Simulation summary

Compound	Space group	System	Functional	Remark	Result
VAl3	I4/mmm	D022 structure, in tension along [110], other stresses relaxed	DFT-PBEsol	-	tensile stress (true) at 15% extension 23.3 GPa; tensile stress (true) at 17.5% extension 24.1 GPa; tensile stress (true) at 20% extension 24.0 GPa; tensile stress (true) at 22.5% extension 22.5 GPa
C_i near SiO2/4H-SiC on the polar (0001) and (0001̄) faces (model 3)	-	5.0 Å deep in a-SiO2 on C-face 4H-SiC (000-1), interface 2, bonded to 1 O and 1 Si in charge state +2, to 1 O and 2 Si in charge state -2	DFT-HSE06	one site in one model; one charge is only metastable; includes a wider rearrangement of the stack; this method missed its lab check; includes rebonding	fixed-geometry -1 → 0 level above the valence-band edge of 4H-SiC 1.11 eV; Franck-Condon shift in the final state of the -1 → 0 charge transition 2.49 eV; configuration coordinate displacement ΔQ for the 0/-1 transition 7.2 amu^½ Å